According to DFT (LDA), the (001) IrCoSi2 surface (P21) (film thickness 9.2 Å) (remark: doubtful: it includes the strain energy of another functional's geometry) has a specific surface energy of 2.1 J m-2.
According to RPBE, the (110) surface of zinc-blende FeN (F-43m) (8.9 Å film) (remark: doubtful: it includes the strain energy of another functional's geometry) has a specific surface energy of 1.3 J m-2.
According to MACE-MPA-0 (machine-learned potential), the (100) Co2NiSi6 surface (I4/mmm) (film thickness 3.8 Å) has a specific surface energy of 1.5 J m-2.
At the PBE+D3 level, the (11-20) surface of MgZnO2 (P3m1) (9.8 Å film) (remark: doubtful: it includes the strain energy of another functional's geometry) shows a specific surface energy of 1.4 J m-2.
According to DFT-PBEsol, the (010) Ba2LaTaO6 surface (C2/m) (film thickness 9.2 Å) (remark: doubtful: it includes the strain energy of another functional's geometry) has a specific surface energy of 1.3 J m-2.
At the DFT (LDA) level, the (010) alpha-tin(II) sulfide surface (Pnma) (film thickness 6.0 Å) (remark: doubtful) shows a specific surface energy of 0.6 J m-2.
At the BLYP level, the (100) ScTaAl2 surface (Pmn21) (film thickness 5.7 Å) (remark: doubtful: it includes the strain energy of another functional's geometry) shows a specific surface energy of 1.1 J m-2.
According to PET-MAD-S 1.6 (machine-learned potential), the (110) zinc-blende gallium(III) arsenide surface (F-43m) (film thickness 10.2 Å) has a specific surface energy of 0.7 J m-2. In experiments on it, the surface energy is 0.76 J/m² ((110) face, fracture surface energy).
According to DFT (LDA), the (010) ordered Ge0.5Si0.5O2 surface (P21/c) (film thickness 8.6 Å) (remark: doubtful: it includes the strain energy of another functional's geometry) has a specific surface energy of 1.5 J m-2.
According to DFT (LDA), the (100) surface of CaCu2Si2 (I4/mmm) (6.1 Å film) (remark: doubtful: it includes the strain energy of another functional's geometry) has a specific surface energy of 1.5 J m-2.
According to RPBE, the (11-20) surface of Al2O3 (aluminium oxide) (R-3) (film thickness 9.6 Å) (remark: doubtful: it includes the strain energy of another functional's geometry) has a specific surface energy of 1.4 J m-2. As measured, Al2O3 (phase not stated) has a mean surface energy of 0.905 J/m² (polycrystal).
According to PET-OMAD-S (machine-learned potential), the (010) HgP4 surface (P21/c) (film thickness 10.4 Å) has a specific surface energy of 0.6 J m-2.
At the DFT-PBEsol level, the (001) alpha-cristobalite silicon dioxide surface (P41212) (film thickness 8.8 Å) shows a specific surface energy of 2.3 J m-2. Measurements on SiO2 (amorphous, fused silica) find a mean surface energy of 0.3 J/m² (approximate, solid-vapour).
According to SevenNet-0 (machine-learned potential), the (11-20) CoCuSi4 surface (R-3m) (film thickness 7.7 Å) has a specific surface energy of 1.0 J m-2.
At the PET-OMat-S (machine-learned potential) level, the (100) TaNi3 surface (Pmmn) (film thickness 10.6 Å) shows a specific surface energy of 2.3 J m-2.
At the PET-MAD-S 1.6 (machine-learned potential) level, the (11-20) surface of Cd2PI (P3m1) (6.5 Å film) shows a specific surface energy of 0.3 J m-2.
At the MS2 level, the (110) surface of zinc-blende AlAs (F-43m) (6.0 Å film) (remark: doubtful: it includes the strain energy of another functional's geometry) shows a specific surface energy of 0.9 J m-2.
At the DFT-PBE level, the (11-20) IrAuIn4 surface (R-3m) (film thickness 6.9 Å) shows a specific surface energy of 0.7 J m-2.
According to DFT-PBEsol, the (11-20) TiTaSi2 surface (P-6m2) (film thickness 7.3 Å) has a specific surface energy of 2.1 J m-2.
According to DFT-PBE, the (010) GeSi2N4 surface (P21/m) (film thickness 7.4 Å) (remark: doubtful: it includes the strain energy of another functional's geometry) has a specific surface energy of 2.4 J m-2.
At the DFT-r2SCAN level, the (110) MgIr2Si surface (Fm-3m) (film thickness 8.4 Å) shows a specific surface energy of 1.5 J m-2.
At the DFT-PBE level, the (101) surface of Ca3Cu2O4Cl2 (I4/mmm) (7.6 Å film) shows a specific surface energy of 0.8 J m-2.
At the DFT-PBE level, the (0001) SrCd2P2 surface (P-3m1) (film thickness 22.0 Å) shows a specific surface energy of 0.4 J m-2.
According to DFT-PBEsol, the (010) surface of MnP-type PdGe (Pnma) (5.3 Å film) has a specific surface energy of 1.3 J m-2.